According to SevenNet-l3i5 (machine-learned potential), the neutral molybdenum vacancy (VMo) (next to 3 Se and 3 Te) in WMoSeSTe2 in P3m1 (relative to the pure elements, supercell of 36 atoms) (remark: doubtful: it includes the strain energy of another functional's geometry) has an energy of formation of 2.5 eV.
According to GGA-PBE, a neutral hafnium-on-zirconium antisite defect (HfZr) in Ba3HfZr2O9 in P2/m (relative to the pure elements, supercell of 30 atoms) (remark: doubtful: it includes the strain energy of another functional's geometry) has an energy of formation of -0.1 eV.
According to GGA-PBEsol, a neutral sulfur-on-molybdenum antisite defect (SMo) (next to 3 S and 3 Te) in Mo2S3Te in P3m1 (relative to the pure elements, supercell of 24 atoms) (remark: doubtful: it includes the strain energy of another functional's geometry) has an energy of formation of 4.1 eV.
At the GGA-PBE level, the neutral gold vacancy (VAu) (next to 3 Ag, 6 Au and 2 In) in Au3AgIn in P3m1 (relative to the pure elements, supercell of 30 atoms) (remark: doubtful: it includes the strain energy of another functional's geometry) shows an energy of formation of -0.7 eV.
At the MACE-MPA-0 (machine-learned potential) level, the neutral carbon vacancy (VC) in SiC in I-4m2 (-1.2% biaxial (001) strain, 32-atom supercell, Si-rich conditions) shows an energy of formation of 2.6 eV.
According to SevenNet-0 (machine-learned potential), a neutral In-on-Te antisite in In2CTe in R3m (under -1% of biaxial strain in the (0001) plane (on the ordered crystal's own axes), 28-atom cell, from the pure elements) has an energy of formation of 0.8 eV.
At the GGA-PBE level, a neutral sulfur-on-cobalt antisite defect (SCo) in CoSbS in P213 (relative to the pure elements, supercell of 24 atoms) shows an energy of formation of 2.2 eV.
At the PBE+D3(BJ) level, a neutral sulfur-on-selenium antisite defect (S_{Se}) (next to 3 Mo) in MoVS2Se2 in P3m1 (relative to the pure elements, supercell of 24 atoms) shows an energy of formation of -0.5 eV.
At the r2SCAN+rVV10 level, a neutral Li interstitial in AlCl3 in C2/m (under +2.4% of biaxial strain in the (001) plane, 32-atom cell, Cl-rich) (remark: doubtful: it includes the strain energy of another functional's geometry) shows an energy of formation of 0.8 eV.
At the r²SCAN level, a neutral platinum-on-silicon antisite defect (PtSi) (site 4 of 4) in ZrPt3Si4 in Pm (relative to the pure elements, supercell of 32 atoms) shows an energy of formation of -0.1 eV.
According to PET-OMat-S (machine-learned potential), a neutral vanadium-on-tungsten antisite defect (site 1 of 2) in W2MoVS8 in Pmm2 (relative to the pure elements, supercell of 24 atoms) (remark: doubtful: it includes the strain energy of another functional's geometry) has an energy of formation of -0.4 eV.
According to PBE+D3, neutral interstitial aluminum (Al_{i}) in SC16 AlAs (32-atom host supercell, Al-rich regime) (remark: doubtful: it includes the strain energy of another functional's geometry) has an energy of formation of 2.5 eV.
According to vdW-DF, a neutral Se vacancy (site 1 of 4) in TaSSe in P3m1 (36-atom cell, from the pure elements) (remark: doubtful: it includes the strain energy of another functional's geometry) has an energy of formation of 2.5 eV.
At the GGA-PBE level, a neutral tin-on-germanium antisite defect (SnGe) in Cd2SnGeO6 in R3 (relative to the pure elements, supercell of 40 atoms) shows an energy of formation of 0.1 eV.
At the vdW-DF-cx level, a neutral aluminum-on-gallium antisite defect (AlGa) (site 3 of 3) in Ga3Al2Sb5 in Cm (relative to the pure elements, supercell of 30 atoms) (remark: doubtful: it includes the strain energy of another functional's geometry) shows an energy of formation of -0.1 eV.
According to GGA-PBEsol, the neutral oxygen vacancy (VO) (site 1 of 6) in CuZnO2 in P3m1 (relative to the pure elements, supercell of 48 atoms) has an energy of formation of 1.7 eV.
According to rev-vdW-DF2, the neutral tin vacancy (VSn) in HfSnS4 in P3m1 (relative to the pure elements, supercell of 24 atoms) has an energy of formation of 3.6 eV.
At the GGA-PBEsol level, the neutral lithium vacancy (VLi) (site 2 of 6) in Li11Mg in P-6m2 (48-atom host supercell, Li-rich regime) shows an energy of formation of 0.5 eV.
According to PET-OMat-S (machine-learned potential), a neutral Te-on-Zn antisite in Zn4Te3S in P-43m (32-atom cell, from the pure elements) has an energy of formation of 2.6 eV.
At the MACE-MPA-0 (machine-learned potential) level, neutral interstitial hydrogen (H_{i}) in HfSiO4 in Cmmm (relative to the pure elements, supercell of 24 atoms) shows an energy of formation of 0.1 eV.
At the vdW-DF-C09 level, the neutral potassium vacancy (VK) in KZnP in P63/mmc (24-atom supercell at -1% equibiaxial strain parallel to (0001), pure elements as reservoirs) shows an energy of formation of 2.6 eV.
According to GGA-PBEsol, the neutral selenium vacancy (VSe) in cubic Na3SbSe4 in I-43m (relative to the pure elements, supercell of 32 atoms) has an energy of formation of 0.4 eV.
According to GGA-PBE, the neutral ruthenium vacancy (VRu) in Ru2Pt in Immm (27-atom host supercell, Pt-rich regime) has an energy of formation of 2.4 eV.
At the GGA-PBE level, a neutral copper-on-aluminum antisite defect (CuAl) in NiCuAl2 in P4/mmm (relative to the pure elements, supercell of 32 atoms) shows an energy of formation of 0.4 eV.
According to PET-OMAD-S (machine-learned potential), the neutral phosphorus vacancy (VP) in MnP-type WP (32-atom host supercell, P-rich regime) has an energy of formation of 3.3 eV.
At the r²SCAN level, the neutral yttrium vacancy (VY) in YIn2N3 in P-3m1 (relative to the pure elements, supercell of 24 atoms) (remark: doubtful: it includes the strain energy of another functional's geometry) shows an energy of formation of 8.6 eV.
According to MACE-MPA-0 (machine-learned potential), the neutral barium vacancy (VBa) (site 2 of 2) in Ba3CaRu2O9 in P-3m1 (relative to the pure elements, supercell of 30 atoms) has an energy of formation of 6.7 eV.
At the GGA-PBEsol level, a neutral Ga interstitial in GaAl4As4Sb in R3m (40-atom cell, from the pure elements) shows an energy of formation of 1.9 eV.
At the PET-MAD-S 1.6 (machine-learned potential) level, a neutral Ta vacancy (next to 5 As, 3 P and 1 Ta) in Ta2As3P in Cm (36-atom cell, from the pure elements) shows an energy of formation of 3.9 eV.
At the r²SCAN level, the neutral ruthenium vacancy (VRu) in RuCuAl in F-43m (relative to the pure elements, supercell of 24 atoms) (remark: doubtful: it includes the strain energy of another functional's geometry) shows an energy of formation of 0.1 eV.
According to r²SCAN, a neutral nitrogen-on-carbon antisite defect (NC) in Hf2TiCN2 in Imm2 (relative to the pure elements, supercell of 30 atoms) (remark: doubtful: it includes the strain energy of another functional's geometry) has an energy of formation of -1.5 eV.
According to PET-OMAD-S (machine-learned potential), a neutral B interstitial in ZrAl3 in C2/m (32-atom cell, Al-rich) has an energy of formation of 1.4 eV.